The reaction O-H* + SiPh(OMe)3 → O-SiPh(OMe)2* + MeOH (first ligand exchange) on α-cristobalite SiO2(101) with 4.9 single silanols per nm² (1.63 nm² cell) was studied in rev-vdW-DF2//r²SCAN+rVV10 (remark: not checked against measurements), where its adsorption energy of the reactant before it reacts (negative values mean binding) equals -1.07 eV, its reaction energy from separated reactants to separated products equals -0.58 eV, its energy of the separated products relative to the separated reactants, at the best site found equals -0.84 eV, its energy of reaction from isolated reactants to adsorbed products, before any product desorbs equals -0.97 eV and its E_des (product) equals 0.39 eV.